Computed values

hexagonal GaN, Sc–vacancy defect pair (Sc_Ga–V_Ga), charge -1, spin 1, about Cs symmetry, nucleus: Ga with 4 N at 1.92 to 1.96 Å, 1.92 Å from the atom with the most spin, mean of 2 alike
functional: HSE06 hybrid DFT
remark: the isotropic part lacks core polarization
isotropic hf interaction constant a of ⁶⁹Ga: -51.1 MHz
dipolar hyperfine coupling T(⁶⁹Ga) (A∥ = A_iso + 2T): 0.43 MHz